Calculations on the (101) facet of CuO (cupric oxide) (space group P42/mmc, No. 131) (10.3 Å film) with PBE yield an electronic density of states near the Fermi level (within about 0.2 eV) of 0.624 states/eV per atom. Calculations on the TaNiAl2 (100) surface (space group I-4m2, No. 119) (3.8 Å film) with PBE (remark: doubtful) yield an electronic density of states near the Fermi level (within about 0.2 eV) of 0.535 states/eV per atom. With LDA, we obtain for a 2D form of Sr2CuO2I2 (space group I4/mmm, No. 139) (2 layers) (remark: doubtful) an electronic density of states near the Fermi level (within about 0.2 eV) of 0.152 states/eV per atom. With r2SCAN+rVV10, we obtain for the WC-type niobium nitride (11-20) surface (11.7 Å film) an electronic density of states near the Fermi level (within about 0.2 eV) of 0.392 states/eV per atom. With PBE, we obtain for the L11 NiCu (11-20) surface (space group R-3m, No. 166) (3.7 Å film) an electronic density of states near the Fermi level (within about 0.2 eV) of 1.605 states/eV per atom. With PBEsol, we obtain for the WMo (010) surface (space group Cmmm, No. 65) (8.9 Å film) an electronic density of states near the Fermi level (within about 0.2 eV) of 0.838 states/eV per atom. With LDA, we obtain for a 2D form of TaS2 (tantalum disulfide) (space group R-3m, No. 166) (3 layers) an electronic density of states near the Fermi level (within about 0.2 eV) of 0.493 states/eV per atom. Calculations on the GaSnTe2 (110) surface (space group P4/mmm, No. 123) (6.1 Å film) with rev-vdW-DF2 yield an electronic density of states near the Fermi level (within about 0.2 eV) of 0.494 states/eV per atom. Calculations on a (100) thin film of W2Ga5 (about 14 Å thick, with Ge for the outermost Ga) with r2SCAN+rVV10 yield an electronic density of states near the Fermi level (within about 0.2 eV) of 0.480 states/eV per atom. With PBEsol, we obtain for a (100) film of MnCoF4 (about 10 Å thick ({110} on the underlying tetragonal axes), with H for the outermost F) an electronic density of states near the Fermi level (within about 0.2 eV) of 0.475 states/eV per atom, a spin polarisation of the electronic states near the Fermi level of -67.56 % and a maximum atom-resolved spin moment of 4.152 μB. With PBE+D3(BJ), we obtain for the LaIn3 (111) surface (space group Pm-3m, No. 221) (11.1 Å film) an electronic density of states near the Fermi level (within about 0.2 eV) of 0.628 states/eV per atom. Calculations on the FeB-type hafnium monosilicide (001) surface (15.6 Å film) with WC yield an electronic density of states near the Fermi level (within about 0.2 eV) of 0.540 states/eV per atom. Calculations on the ZrTi5N6 (100) surface (space group C2/m, No. 12) (13.0 Å film) with PBE yield an electronic density of states near the Fermi level (within about 0.2 eV) of 0.447 states/eV per atom. With r2SCAN, we obtain for Nb2Cr2CN (space group P4mm, No. 99) an electronic density of states near the Fermi level (within about 0.2 eV) of 0.408 states/eV per atom. Calculations on a (010) thin film of CoB (cobalt monoboride) (about 11 Å thick, with C for the outermost B) with RPBE yield an electronic density of states near the Fermi level (within about 0.2 eV) of 0.619 states/eV per atom, a spin polarisation of the electronic states near the Fermi level of -9.20 % and a maximum atom-resolved spin moment of 0.349 μB. Calculations on a (001) thin film of YNi (about 11 Å thick, with Si for the outermost Ni) with r2SCAN yield an electronic density of states near the Fermi level (within about 0.2 eV) of 0.746 states/eV per atom.